PBEsol ΔSCF on r²SCAN+rVV10 geometries predicts that a surface Co atom (bonded to 9 Co, and to N of the adsorbate; 0.2 Å above the adsorbate-free surface's top heavy atom) beside intact adsorbed NF3 on pristine Co(0001) (coverage 1.19 per nm²) (remark: its lab check passed, but had no case like this; at best metastable, as a reacted form is lower; about the mean of a spin-split line) has a XPS chemical shift of Co 2p3/2 from the substrate component of -0.10 eV.